GGA-PBEsol gives Zr2Si (space group P63/mmc) (remark: doubtful) a bare in-plane plasma frequency ωp,ab of 1.879 eV, a resistivity–mean free path product in the basal plane of 53.74 10⁻¹⁶ Ω m² and an out-of-plane (c-axis) ρλ product of 18.91 10⁻¹⁶ Ω m².
WC gives Sb₃Al₂PAs₄ (space group R3m) a DOS within ~0.2 eV of EF of 0.345 states/eV per atom.
HSE predicts that Mg₂Pd (space group I4/mmm) (at the lattice parameters of Ti₂Pd) (remark: without LO-TO splitting) has a highest optical phonon frequency at Γ of 347 cm-1.
DFT-LDA gives Bi₂O₂Te (space group Fmmm) a DOS within ~0.4 eV of EF of 0.071 states/eV per atom.